- InGaZnO4 (amorphous, low density, 5.53 g/cm³), O atom (bonded to 2 Ga and 1 Zn at 1.83 to 1.99 Å), no defects, quench #6: LAK on r2SCAN geometries (remark: such values missed their lab check; a learned potential made the glass) quadrupole coupling C_Q of ¹⁷O 4.22 MHz